* sphalerite-type ZnS(110) with one H2S per topmost Zn, of which one third are split into SH and H, etch step *Zn + *SH + HCl(g) → *Zn-Cl + H2S(g) (HCl turning SH into H2S), 1.22 nm² supercell: HSE06-D3(BJ)//r2SCAN+rVV10 (remark: not checked against measurements; the product is barely a minimum; the reference surface relaxed to a lower form) reaction energy (from the separated reactants to the adsorbed products, before desorption) 0.09 eV
* reaction Al(Me-amd)* → Al* + Me-amd* on Al/Cu-terminated η2-CuAl(001) (axes b < c < a), Me-amd: N,N'-dimethylacetamidinate: r2SCAN+rVV10//rev-vdW-DF2 (remark: this method puts whole depositions too far uphill) reaction energy (each species adsorbed separately) -0.39 eV
* step in which adsorbed cyclo[C(CH2CH3)(SiCl3)CHCHCHCH] gives up Cl to the mixed Ni/Si-terminated NiSi(010) surface (axes b < a < c), leaving cyclo[C(CH2CH3)(SiCl2)CHCHCHCH]*: r2SCAN+rVV10//rev-vdW-DF2 (remark: not checked against measurements) reaction energy (each species adsorbed separately) -1.31 eV
* InGaZnO4 in non-crystalline form, reaction Zn-O + HBr → Zn-Br + H-O of one molecule with one Zn-O bond, for one 1.92 Å bond chosen for a low-energy transition state, attacked Zn bonded to 4 O, leaving O bonded to 2 Ga and 1 Zn at 122° and 123° to that bond: r2SCAN on r2SCAN+rVV10 geometries (remark: the same calculation in r2SCAN+rVV10 missed its lab check on reaction energies; a learned potential made the glass; other bonds change too; the search is unsure in glasses with a metal; the molecule falls apart with no barrier; the attacked bond doesn't fully break; includes a lasting rearrangement of the glass) reaction energy (from the free gas and the empty glass, negative if favourable) 0.07 eV
* reaction Cu(acac)2* + H* → Cu(acac)* + Hacac* on Al-terminated θ-CuAl2(001), Hacac: acetylacetone (enol), acac: acetylacetonate: RPBE//rev-vdW-DF2 (remark: this method puts whole depositions too far uphill; the surface itself rearranges) reaction energy (each species adsorbed separately) -0.62 eV
* *CH2ICH → *CH2CH + *I over W(110): optB88-vdW//rev-vdW-DF2 (remark: not checked against measurements) reaction energy (each species adsorbed separately) -2.38 eV
* In2O3 in non-crystalline form, reaction In-O + CH3OH → In-OCH3 + H-O of one molecule with one In-O bond, lowest obtained in a survey of bonds of the same type: r2SCAN+rVV10 (remark: this method missed its lab check on reaction energies; a learned potential made the glass; the search is unsure in glasses with a metal; the attacked bond doesn't fully break) reaction energy (from the free gas and the empty glass, negative if favourable) 0.38 eV
* the reaction SiH3SiH2SiH2* → SiH2SiH2* + SiH3* on Co/Si-terminated CoSi2(110): RPBE//rev-vdW-DF2 (remark: not checked against measurements; a bond is so stretched that an adsorbate may be little more than its pieces) reaction energy (each species adsorbed separately) -0.95 eV
* hydroxylated m-HfO2(001) with 7.6 bridging OH per nm², reaction O-H* + O-AlMe2* → (O)2AlMe* + CH4 (later ligand exchange; following O-H* + AlMe3 → O-AlMe2* + CH4; the grafted Al is bonded to two O and one OH of the surface), cell area 1.06 nm²: HSE06-D3(BJ)//r2SCAN+rVV10 (remark: not checked against measurements) reaction energy (to the separated products, at the best site found) -0.85 eV
* dissociation of adsorbed Al(CH3)ClF into adsorbed AlClF and CH3 on the Al-terminated (110) surface of D0₂₃ ZrAl3: rev-vdW-DF2 (remark: this method puts whole depositions too far uphill) reaction energy (each species adsorbed separately) 0.40 eV
* reaction Hf(N(CH3)2)3(NH)* → Hf(HN(CH3)2)(N(CH3)2)2N* on Hf/N-terminated HfN(100): rev-vdW-DF2 (remark: this method puts whole depositions too far uphill) reaction energy (each species adsorbed separately) 0.73 eV
* reaction Ir(acac)(CO)2* + O* → Ir(CO)2* + CH3C(O)2CHC(CH3)O* on Ir(100), acac: acetylacetonate: RPBE//rev-vdW-DF2 (remark: this method puts whole depositions too far uphill) reaction energy (each species adsorbed separately) -0.19 eV
* reaction Ru(Me-amd)(CO)2* → Ru(Me-amd)(CO)* + CO* on Al/Ru-terminated RuAl(110), Me-amd: N,N'-dimethylacetamidinate: RPBE//rev-vdW-DF2 (remark: this method puts whole depositions too far uphill) reaction energy (each species adsorbed separately) -0.18 eV
* LaF3(0001), ligand transfer F* + BCl3 → Cl* + BFCl2, which hands Cl to a top La atom (originally bonded to 9 F; already with 1 Cl in place of as many F), 1.33 nm² cell: RPBE//r2SCAN+rVV10 (remark: not checked against measurements; other bonds change too) reaction energy (from the most strongly bound state found to the separated products) 0.13 eV
* elementary step Al(CH3)F2* + * → AlF2* + CH3* on Al-terminated NiAl(100): RPBE//rev-vdW-DF2 (remark: this method puts whole depositions too far uphill) reaction energy (each species adsorbed separately) 0.09 eV
* the reaction H2O2* → 2 OH* on Rh(111) precovered with 2.5 Me-amd per nm², 1.57 nm² cell, Me-amd: N,N'-dimethylacetamidinate: RPBE//rev-vdW-DF2 (remark: not checked against measurements) reaction energy (each species adsorbed separately) -2.32 eV
* reaction of adsorbed H2 with adsorbed Cl to give adsorbed HCl and adsorbed H on Mo(321) pre-covered with 7.2 Cl atoms per nm², supercell area of 1.11 nm²: rev-vdW-DF2 (remark: not checked against measurements) reaction energy (each species adsorbed separately) 1.08 eV
* splitting of chemisorbed C2H5 into adsorbed C2H4 and a hydrogen adatom on Si-terminated Mo5Si3(110): rev-vdW-DF2 (remark: not checked against measurements) reaction energy (each species adsorbed separately) -0.35 eV
* decomposition of cyclo[C(CH3)(SiCl3)CHCHCHCH]* to (MeCp)* + SiCl3* over Sc/Si-terminated ScSi(010) (axis convention c < a < b): rev-vdW-DF2 (remark: not checked against measurements) reaction energy (each species adsorbed separately) -2.99 eV
* uncovered β-Ga2O3(010), reaction TiCl4 → TiCl3* + Cl* (dissociative adsorption), 1.37 nm² supercell: RPBE//r2SCAN+rVV10 (remark: not checked against measurements; other bonds change too) reaction energy (from the separated reactants to the product) -1.92 eV
* HCOOH* → CHOH* + O* on Ru(10-15) precovered with 2.2 tmm nm⁻², 1.35 nm² cell, tmm: trimethylenemethane: RPBE//rev-vdW-DF2 (remark: not checked against measurements; the layer rearranges into a lower form than its reference; an adsorbed state may be short-lived; the layer has a lower arrangement that the search missed; the search may have missed a lower arrangement of the layer) reaction energy (each species adsorbed separately) -0.67 eV
* decomposition of SiIN(CH3)2* into SiN(CH3)2* and I* over the Mo/Si-terminated (110) facet of MoSi2 in its tetragonal phase: RPBE//rev-vdW-DF2 (remark: not checked against measurements; an adsorbate has partly split) reaction energy (each species adsorbed separately) -0.16 eV
* Co(0001) with 4.8×10¹⁴ cm⁻² Cl adsorbed on the terrace, etch step *CoCl + *Cl → CoCl2(g) (the Co is an adatom, and takes Cl from the terrace), 0.84 nm² supercell: RPBE//r2SCAN+rVV10 (remark: not checked against measurements) reaction energy (to the adsorbed products, before desorption) 0.09 eV, reaction energy (to the adsorbed product in its lowest form found) -0.05 eV
* reaction RhF5* → RhF4* + F* on Si-terminated MnP-type RhSi(011) (axes b < a < c) precovered with 7.6 F per nm², supercell area of 1.58 nm²: rev-vdW-DF2 (remark: this method puts whole depositions too far uphill; the surface itself rearranges; the layer rearranges into a higher form than its reference, and a lower one may exist; an adsorbed state may be short-lived; the search may have missed a lower arrangement of the layer) reaction energy (each species adsorbed separately) -3.31 eV